crystal & space group & system & theory & remark & result \\
\hline
La$_2$PtAs$_2$ & No. 194 & - & HSE06 & - & electronic density of states near the Fermi level (within about 0.4 eV) 0.138 states/eV per atom \\
RhMn$_3$Se$_8$ & No. 164 & - & r2SCAN & doubtful: it includes the strain energy of another functional's geometry & E$_{form}$ -0.62 eV atom⁻¹ \\
WCoNi2 & I4/mmm & - & vdW-DF2 & - & electronic density of states near the Fermi level (within about 0.2 eV) 0.775 states/eV per atom; average v$_F$ 2.782 10⁵ m/s \\
Fe$_5$Ge$_3$ & No. 193 & In on the Ge site, 1/12 substitution & r2SCAN & doubtful & substitution energy 0.00 eV \\
InGa$_2$BAs$_4$ & No. 8 & (010) surface, t$_{film}$ = 7.8 Å & HSE03 & - & electron affinity 4.01 eV \\
Sn$_6$Te$_4$Se & No. 5 & - & PBEsol & - & V/N 29.3 Å³/atom \\
Mg$_6$La$_2$Ge$_3$ & No. 189 & (10-10) surface, t$_{film}$ = 14.2 Å & PBEsol & - & E$_{vac}$ − E$_F$ 3.81 eV \\
GdAl3C3 & P63/mmc & neutral C-on-Al antisite (3-fold site), 42-atom cell, from the pure elements & r2SCAN & doubtful: it includes the strain energy of another functional's geometry & ΔE$_f$ 4.67 eV \\